First-principles data

compound  symmetry  theory  shear modulus (Hill average) [GPa]  Young's modulus (Hill average) [GPa]  Poisson's ratio (Hill average)  longitudinal speed of sound in a polycrystal [km/s]  transverse speed of sound in a polycrystal [km/s]  elastic Debye temperature [K]
Mg3CdZn2Te6  Pm, monoclinic  SevenNet-0 (machine-learned potential)  11.67  31.62  0.354  3.381  1.605  167.6